Compound, Case, Method, κ_lat (a axis) [W/(m K)], Lattice thermal conductivity along [010] [W/(m K)], LTC along the c-axis [W/(m K)]
CaCl2-type calcium bromide, at 300 K, r2SCAN+rVV10, 1.4, 1.6, 1.7